Computed values

DFT-r2SCAN gives a neutral native Ga interstitial (Gaᵢ) in Ga₅AlAsSb₅ in #25 (pure-element reservoirs, 24-atom supercell) (remark: doubtful: it includes the strain energy of another functional's geometry) a defect formation energy of 1.96 eV.